Simulation summary

Calculations on trigonal Nb<sub>2</sub>CN [P3m1] with DFT-r2SCAN yield a calculated electronic band gap of 0.00 eV.

With vdW-DF2, we obtain for monoclinic ZrBaAs<sub>2</sub>O<sub>8</sub> [C2/m] (keeping the BaTiAs<sub>2</sub>O<sub>8</sub> lattice) a calculated min. direct gap of 3.420 eV.

Calculations on tetragonal AlEr<sub>2</sub>La [P4/mmm] with DFT-PBEsol (remark: doubtful) yield a density of states within about 0.2 eV of the Fermi energy of 3.366 states/eV per atom.

With DFT-HSE06, we obtain for trigonal boron monosulfide [P-3m1] a calculated min. direct gap of 4.331 eV.